Calculations on the (011) face of palladium lead bismuth phosphide Pd4PbBi2P (space group Imm2, No. 44) with r2SCAN yield an E_surf of 0.48 J m-2. With r2SCAN, we obtain for the (0001) face of intermetallic Pt3Au2 (space group P-3m1, No. 164) an E_surf of 0.89 J m-2. With r2SCAN, we obtain for the (10-10) surface of Ba2RhTaO6 (space group P-3m1) an E_surf of 0.42 J m-2. With r2SCAN+rVV10, we obtain for the (110) face of antiperovskite AuRb3O an E_surf of 0.30 J m-2. Calculations on the (311) face of intermetallic Os2ZrAl (space group Fm-3m, No. 225) with r2SCAN yield an E_surf of 2.48 J m-2. With r2SCAN, we obtain for the (11-2) face of ThAcB2C2 (space group C2/m, No. 12) an E_surf of 0.88 J m-2. Calculations on the (0001) face of zirconium thallium nitride Zr2Tl2N (space group P-3m1, No. 164) with r2SCAN+rVV10 yield an E_surf of 0.68 J m-2. With r2SCAN, we obtain for the (10-12) face of magnesium beryllium fluoride Mg2BeF6 (space group P-31m, No. 162) an E_surf of 0.16 J m-2. Calculations on the (021) surface of CaAuPb (space group Pmmn) with r2SCAN yield an E_surf of 0.61 J m-2. Calculations on the (102) face of strontium nickel nitride SrNiN (space group P42/mmc, No. 131) with r2SCAN yield an E_surf of 1.16 J m-2. Calculations on the (105) surface of TiMo2 (space group I4/mmm) with PBE yield an E_surf of 2.60 J m-2. Calculations on the (101) face of beta-ZnPd (space group P4/mmm, No. 123) with r2SCAN yield an E_surf of 1.34 J m-2. Calculations on the (211) face of intermetallic PaRu (space group Pm-3m, No. 221) with PBE yield an E_surf of 1.04 J m-2. Calculations on the (001) face of RhAsF8 (space group P-1, No. 2) with r2SCAN+rVV10 yield an E_surf of 0.09 J m-2. With r2SCAN+rVV10, we obtain for the (111) face of rock-salt HgPo (remark: perhaps lowered by a distortion) an E_surf of 0.44 J m-2. Calculations on the (112) surface of BaRuGe3 (space group I4mm) with r2SCAN yield an E_surf of 0.84 J m-2. With r2SCAN+rVV10, we obtain for the (100) surface of CsNO2 (space group Imm2) an E_surf of 0.16 J m-2. Calculations on the (0001) surface of Li2Ce4N4Se3 (space group R3m) with r2SCAN+rVV10 yield an E_surf of 0.35 J m-2. Calculations on the (10-11) face of CdIBr (space group P-3m1, No. 164) with r2SCAN+rVV10 yield an E_surf of 0.24 J m-2. Calculations on the (0001) face of vanadium gold aluminum carbide V6Au6Al2C3 (space group P-3m1, No. 164) with r2SCAN yield an E_surf of 0.84 J m-2. Calculations on the (0001) face of intermetallic Li2Ac3Rh7 (space group P63/mmc, No. 194) (same orientation, cut at a different position) with r2SCAN yield an E_surf of 1.36 J m-2. Calculations on the (112) surface of Ba2Pd2In (space group Immm) with r2SCAN yield an E_surf of 0.56 J m-2. Calculations on the (10-13) surface of Pt2ZrAl (space group P63/mmc) with r2SCAN yield an E_surf of 1.95 J m-2. With r2SCAN, we obtain for the (0001) face of lithium zirconium selenide LiZr4Se5 (space group R3m, No. 160) (same orientation, cut at a different position) an E_surf of 0.80 J m-2. With r2SCAN, we obtain for the (100) surface of CuRhSnS4 (space group Imma) an E_surf of 0.77 J m-2. With r2SCAN, we obtain for the (001) face of calcium gold silicide Ca4AuSi3 (space group Amm2, No. 38) an E_surf of 0.55 J m-2. With r2SCAN+rVV10, we obtain for the (001) face of B19 PtTi an E_surf of 2.29 J m-2. With r2SCAN+rVV10, we obtain for the (0001) surface of MgIBr (space group P-3m1) an E_surf of 0.09 J m-2. With PBE, we obtain for the (101) face of lanthanum rhodium arsenide LaRh2As2 (space group P4/nmm, No. 129) an E_surf of 0.95 J m-2. With r2SCAN, we obtain for the (110) face of lanthanum aluminum silicide LaAlSi (space group I41md, No. 109) an E_surf of 1.13 J m-2. With r2SCAN, we obtain for the (20-21) surface of Li2CaCu3 (space group P6/mmm) an E_surf of 0.72 J m-2. Calculations on the (001) face of intermetallic Y3Ni2PdBi3 (space group Pmm2, No. 25) (spin-unpolarized) with r2SCAN+rVV10 yield an E_surf of 0.70 J m-2.